Computed values

ZrTiN2Br2 (space group Pmm2) by PBE+D3(BJ) => mass density 4.580 g/cm3, ⟨dNN⟩ 2.260 Å, lattice parameter a 3.479 Å, b lattice parameter 4.014 Å, lattice parameter c 8.485 Å, mean distance d_avg of the 2 nearest atoms from the Br site 2.680 Å
HfMoN2 (space group P-6m2) by DFT (PBEsol) => mass density 11.73 g/cm3, ⟨dNN⟩ 2.189 Å, lattice parameter a 2.928 Å, lattice parameter c 5.766 Å, mean distance d_avg of the 6 nearest atoms from the Hf site 2.291 Å
In3SbP2 (space group Cc) by DFT (PBE) => mass density 4.966 g/cm3, ⟨dNN⟩ 2.625 Å, lattice parameter a 7.560 Å, b lattice parameter 13.12 Å, lattice parameter c 7.541 Å, angle β between the conventional lattice vectors a and c 109.2 deg
La3SiI5 (space group P-1) by DFT (PBEsol) => mass density 5.031 g/cm3, ⟨dNN⟩ 2.984 Å, lattice parameter a 8.336 Å, b lattice parameter 9.777 Å, lattice parameter c 9.858 Å, avg. 1NN shell distance (Si site) 2.186 Å
cubic perovskite lead(II) titanate by DFT (PBEsol) => mass density 8.345 g/cm3, ⟨dNN⟩ 2.123 Å, lattice parameter a 3.921 Å, mean distance d_avg of the 6 nearest atoms from the Ti site 1.961 Å [lab value: a = 3.96 Å (cubic perovskite); PbTiO3 (tetragonal, P4mm): density 7.95 g/cm³ (single crystal, 293 K)]
Ba4GeSeTe4 (space group R3m) by DFT (PBEsol) => mass density 5.359 g/cm3, ⟨dNN⟩ 3.303 Å, lattice parameter a 4.758 Å, lattice parameter c 57.42 Å, mean distance d_avg of the 6 nearest atoms from the Ba site 3.427 Å
BaSn₃O₄ (space group No. 8) by rev-vdW-DF2 => mass density 6.258 g/cm3, ⟨dNN⟩ 2.186 Å, lattice parameter a 5.257 Å, b lattice parameter 4.852 Å, lattice parameter c 11.60 Å, angle β between the conventional lattice vectors a and c 90.96 deg
In₂BN₃ (space group No. 36) by DFT (PBE) => mass density 6.690 g/cm3, ⟨dNN⟩ 1.793 Å, lattice parameter a 9.826 Å, b lattice parameter 5.643 Å, lattice parameter c 5.058 Å, mean distance d_avg of the 4 nearest atoms from the B site 1.624 Å
hcp palladium (space group No. 194) by DFT (PBEsol) => mass density 12.10 g/cm3, ⟨dNN⟩ 2.719 Å, lattice parameter a 2.719 Å, lattice parameter c 4.559 Å, mean distance d_avg of the 12 nearest atoms from the Pd site 2.744 Å [lab value: Pd (cubic, Fm-3m): density 12 g/cm³ (293 K)]
LiNbO3 (space group Pm-3m) by DFT (PBEsol) => mass density 4.062 g/cm3, ⟨dNN⟩ 2.125 Å, lattice parameter a 3.924 Å, mean distance d_avg of the 12 nearest atoms from the Li site 2.775 Å [lab value: LiNbO3 (R3c): density 4.64 g/cm³ (298 K)]
Pb₂OS (space group No. 166) by DFT (PBEsol) => mass density 9.112 g/cm3, ⟨dNN⟩ 2.701 Å, lattice parameter a 3.899 Å, lattice parameter c 19.20 Å, mean distance d_avg of the 6 nearest atoms from the Pb site 2.769 Å
Ni3Sn-type lanthanum trialuminide (space group No. 194) by DFT (PBEsol) => mass density 4.210 g/cm3, ⟨dNN⟩ 2.868 Å, lattice parameter a 6.599 Å, lattice parameter c 4.599 Å, mean distance d_avg of the 12 nearest atoms from the La site 3.254 Å [lab value: density 4.12 g/cm³ (X-ray density), a = 6.667, c = 4.616 Å (Ni3Sn type, X-ray powder diffraction)]